Computed values

Formula & Symmetry & Theory & G [GPa] & Young's modulus of elasticity [GPa] \\
\hline
Pd3Te4 & C2/m & r2SCAN+rVV10 & 26 & 70 \\
PrAg2Al3 & P6/mmm & r²SCAN & 57 & 142 \\
La6Fe13Al & I4/mcm & r²SCAN & 19 & 51 \\
La2NiPt & Amm2 & r²SCAN & 18 & 51 \\